Computed values

Crystal, Case, Method, Remark, C_Q(²H) [MHz], ηQ
a-InGaZnO₄ (cooling rate 3 K/ps), "H atom (of a hydroxyl; nearest O at 0.976 and 1.93 Å; its O has In at 2.22 Å (which has 6 O), In at 2.25 Å (6 O), Zn at 2.32 Å (5 O)) at interstitial H (charge +1; as a hydroxyl; nearest metals Zn at 2.3 Å, In at 2.7 Å, In at 2.7 Å, In at 2.8 Å and Zn at 3.0 Å)", DFT-r2SCAN, "such values missed their lab check, which had only other elements; a learned potential made the glass", 0.267, 0.01